Computed values

Na2Zn2GeSn in P-6m2 was studied in PET-OMat-S (machine-learned potential), where its softest optical mode frequency at q = 0 (negative if unstable) equals -41.73 1/cm.
Within HSE06, orthorhombic barium zinc oxide (BaZnO2) in Cmcm (biaxial ε∥ = +1%, (010) plane) is found to have a calculated minimum direct band gap of 3.825 eV, an elastic strain energy of 1.636 meV per atom and an average in-plane stress (tensile positive) of 1.698 GPa.
rhombohedral Ga3InAsSb3 in R3m (biaxial ε∥ = -1.5%, (0001) plane) was studied in HSE06, where its average DOS within approximately ±0.2 eV of the Fermi level equals 0.031 states/eV per atom, its elastic strain energy equals 4.881 meV per atom and its average in-plane stress (tensile positive) equals -1.848 GPa.
tetragonal CuAgBa2Te2F2 in P-4m2 (under 4 GPa) was studied in r2SCAN+D3(BJ)-ATM (remark: without LO-TO splitting), where its top zone-centre optical mode equals 268 1/cm.